rev-vdW-DF2 run on CNH adsorbed on N-terminated ε-TaN(10-11) finished: minimum adsorbate–surface C–Ta distance = 2.15 angstrom, minimum adsorbate–surface N–Ta distance = 2.18 angstrom, r(C–N) within the adsorbate = 1.43 angstrom, r(N–H) within the adsorbate = 1.03 angstrom